Simulation summary

SrLaScO₄ (space group Cmc2₁) by r2SCAN → electron band mass 0.99 m_0
AgMgScF₆ (space group P3̄1c) by r2SCAN → energy above hull (E_hull) 52 meV per atom, cohesive energy 4.92 eV per atom, theoretical density 3.83 g/cm3